Computed values

Compound; System; Method; Remark; ²⁹Si a_iso [MHz]; Silicon-29 dipolar hyperfine coupling constant (A∥ − A_iso)/2 [MHz]
Si; substitutional N dopant complexed with a substitutional Au dopant (N_Si–Au_Si), charge -1, spin 1/2, about Cs symmetry, nucleus: Si with 4 Si at 2.36 Å, 5.87 Å from the atom with the most spin, mean of 2 alike; HSE06 hybrid DFT; the isotropic part lacks core polarization; -11.4; -1.85